Calculated properties

crystal & space group & functional & result \\
\hline
Zn2InPN4 & Pmn21 & Boltzmann equation in r2SCAN & fraction of the phonon thermal conductivity carried by interband tunneling at room temperature (r2SCAN BTE) 0.53 %; lattice thermal conductivity anisotropy ratio κ_max/κ_min at room temperature (BTE, r2SCAN) 1.33; r2SCAN BTE phonon thermal conductivity κph in the direction of poorest heat conduction at room temperature 23.62 W m-1 K-1; average frequency-normalised phonon broadening at room temperature at the r2SCAN level 0.9 %; mean phonon thermal conductivity at room temperature calculated with the r2SCAN functional 28.81 W m-1 K-1 \\
NaCaI₃ & R3̄ & Boltzmann equation in r2SCAN & fraction of the phonon thermal conductivity carried by interband tunneling at room temperature (r2SCAN BTE) 17.00 %; lattice thermal conductivity anisotropy ratio κ_max/κ_min at room temperature (BTE, r2SCAN) 1.09; r2SCAN BTE phonon thermal conductivity κph in the direction of poorest heat conduction at room temperature 0.53 W m-1 K-1; r2SCAN BTE mode-averaged phonon linewidth normalized by frequency at room temperature 6.30 %; mean phonon thermal conductivity at room temperature calculated with the r2SCAN functional 0.56 W m-1 K-1 \\
ScInO₃ & R3̄ & Boltzmann equation in r2SCAN & fraction of the phonon thermal conductivity carried by interband tunneling at room temperature (r2SCAN BTE) 2.94 %; lattice thermal conductivity anisotropy ratio κ_max/κ_min at room temperature (BTE, r2SCAN) 1.04; r2SCAN BTE phonon thermal conductivity κph in the direction of poorest heat conduction at room temperature 11.16 W m-1 K-1; r2SCAN BTE mode-averaged phonon linewidth normalized by frequency at room temperature 1.71 %; κl,avg (300 K, phonon BTE, r2SCAN) 11.43 W m-1 K-1 \\
ZnBe₃Se₄ & P4̄3m & Boltzmann equation in r2SCAN & fraction of the phonon thermal conductivity carried by interband tunneling at room temperature (r2SCAN BTE) 0.65 %; lattice thermal conductivity anisotropy ratio κ_max/κ_min at room temperature (BTE, r2SCAN) 1.00; r2SCAN BTE phonon thermal conductivity κph in the direction of poorest heat conduction at room temperature 28.71 W m-1 K-1; r2SCAN BTE mode-averaged phonon linewidth normalized by frequency at room temperature 0.50 %; κl,avg (300 K, phonon BTE, r2SCAN) 28.71 W m-1 K-1; isotropically averaged lattice contribution to the thermal conductivity for a crystallite size of 20 nm at room temperature (DFT, r2SCAN) 5.2 W m-1 K-1 \\
Cs₄CdGa₁₂Sb₆P₄ & R3̄ & Boltzmann equation in r2SCAN & fraction of the phonon thermal conductivity carried by interband tunneling at room temperature (r2SCAN BTE) 11.39 %; lattice thermal conductivity anisotropy ratio κ_max/κ_min at room temperature (BTE, r2SCAN) 1.00; r2SCAN BTE phonon thermal conductivity κph in the direction of poorest heat conduction at room temperature 1.45 W m-1 K-1; r2SCAN BTE mode-averaged phonon linewidth normalized by frequency at room temperature 1.06 %; κl,avg (300 K, phonon BTE, r2SCAN) 1.45 W m-1 K-1 \\
ordered Hf₀.₂₅Zr₁.₇₅O₃S & P2₁ & Boltzmann equation in r2SCAN & fraction of the phonon thermal conductivity carried by interband tunneling at room temperature (r2SCAN BTE) 13.33 %; lattice thermal conductivity anisotropy ratio κ_max/κ_min at room temperature (BTE, r2SCAN) 2.27; r2SCAN BTE phonon thermal conductivity κph in the direction of poorest heat conduction at room temperature 3.50 W m-1 K-1; average frequency-normalised phonon broadening at room temperature at the r2SCAN level 1.6 %; mean phonon thermal conductivity at room temperature calculated with the r2SCAN functional 6.05 W m-1 K-1 \\
CuIn₃Se₅ & P1 & Boltzmann equation in r2SCAN+rVV10 & fraction of the phonon thermal conductivity carried by interband tunneling at room temperature (r2SCAN BTE) 3.00 %; lattice thermal conductivity anisotropy ratio κ_max/κ_min at room temperature (BTE, r2SCAN) 1.20; r2SCAN BTE phonon thermal conductivity κph in the direction of poorest heat conduction at room temperature 3.00 W m-1 K-1; r2SCAN BTE mode-averaged phonon linewidth normalized by frequency at room temperature 1.90 %; isotropically averaged lattice contribution to the thermal conductivity at room temperature (vdW-corrected r2SCAN) 3.26 W m-1 K-1 \\
K₃Na₂LiAsP₁₇ & P1 & Boltzmann equation in r2SCAN & fraction of the phonon thermal conductivity carried by interband tunneling at room temperature (r2SCAN BTE) 57.66 %; lattice thermal conductivity anisotropy ratio κ_max/κ_min at room temperature (BTE, r2SCAN) 1.13; r2SCAN BTE phonon thermal conductivity κph in the direction of poorest heat conduction at room temperature 0.28 W m-1 K-1; r2SCAN BTE mode-averaged phonon linewidth normalized by frequency at room temperature 7.37 %; mean phonon thermal conductivity at room temperature calculated with the r2SCAN functional 0.29 W m-1 K-1 \\